Simulation summary

r²SCAN+rVV10 run on Ba3ZnO [Pm-3m] finished: bulk elastic modulus = 34 GPa
DFT (r2SCAN) run on Zr2Cu [C2/m] finished: perceptual lightness L* = 81, a* = 3, b* = 1, CIE 1976 a,b chroma = 3